{"formula": "orthorhombic WCs2OBr2Cl3", "sg": "Fmm2, orthorhombic", "xc": "PBEsol", "energy relative to the composition-weighted average of Cs2WOBr5 and Cs2WOCl5 in their I4mm forms [meV/atom]": 1.496}
{"formula": "orthorhombic WCs2OBr3Cl2", "sg": "Fmm2, orthorhombic", "xc": "AM05", "remark": "doubtful: it includes the strain energy of another functional's geometry", "energy relative to the composition-weighted average of Cs2WOBr5 and Cs2WOCl5 in their I4mm forms [meV/atom]": 3.152}